Formula	Space group	Case	Method	Remark	E_surf [J/m²]
Ti4Ni5Sb5	I-4	(110) surface, no spin	r2SCAN meta-GGA	-	1.51
CsAcO2	R-3m	(10-17) surface	r2SCAN+rVV10	-	0.57
(112)-oriented double perovskite La2NiTiO6 surface	-	-	r2SCAN meta-GGA	perhaps lowered by a distortion	1.20
(101)-oriented tetragonal Cu2Ge2WSe4S4 surface	No. 111	-	r2SCAN meta-GGA	perhaps lowered by a distortion	0.35
(010)-oriented triclinic Hg10GeTcSe4S8 surface	No. 1	-	r2SCAN+rVV10	perhaps lowered by a distortion	0.35
(101)-oriented tetragonal AgHg2GaSe4 surface	No. 82	-	r2SCAN meta-GGA	-	0.30
(010)-oriented orthorhombic CdZnSiO4 surface	No. 62	-	r2SCAN meta-GGA	-	0.97
(01-18)-oriented rhombohedral CaCd2ZnO4 surface	No. 166	-	r2SCAN meta-GGA	-	0.65
TbNi2P	Pnma	(211) surface, no spin	r2SCAN meta-GGA	-	1.25
(10-17)-oriented rhombohedral NaSr3CdAsS3 surface	No. 160	-	r2SCAN meta-GGA	-	0.46
Ir6Pt2B8IBr2	P-1	(001) surface	DFT (PBEsol)	-	0.02
LaNi2As2	Imm2	(100) surface, no spin	r2SCAN meta-GGA	-	0.91
(101)-oriented monoclinic NaMnZnIn14As16 surface	No. 5	-	r2SCAN meta-GGA	-	0.52
(10-1)-oriented monoclinic Al2ZrSn4O13 surface	No. 10	-	r2SCAN meta-GGA	-	1.31
(11-22)-oriented hexagonal YCo3B2 surface	No. 191	-	r2SCAN meta-GGA	-	2.47
AgVWO6	P-1	(110) surface	r2SCAN meta-GGA	-	0.51